Calculated properties

- V_O carrying 2 extra H atoms near the Si4O5N2/Si(001) heterointerface, 0.3 Å from interface 1 on the amorphous Si4O5N2 side: DFT-r2SCAN (remark: one site in one model; one charge is only metastable; the passivant doesn't stay bonded at the defect; its depth differs with its charge; the same calculation in HSE06 missed its lab check) E(+2/+1) − EV, with EV of Si -0.79 eV
- As on Si's site near the interface of SiO2 on Si(001) (model 3), at a depth of 1.6 Å in amorphous SiO2 from interface 2, 4-fold coordinated by O: DFT-HSE06 (remark: one site in one model; not converged with the cell's size; this method missed its lab check) E(+1/0) − EV, with EV of Si 0.52 eV, distance of the (+1/0) trap level below EC of Si 0.60 eV, trap energy ET − EV for the +1/0 transition, with respect to the a-SiO2 valence band 4.57 eV, Ec − E(+1/0), amorphous SiO2 2.90 eV